First-principles data

| Crystal | Symmetry | Method | E<sub>form</sub> [eV per atom] |
|---|---|---|---|
| monoclinic lanthanum hafnium niobium nitride LaHf<sub>2</sub>NbN<sub>4</sub> | P2<sub>1</sub>/m | r2SCAN | -1.7 |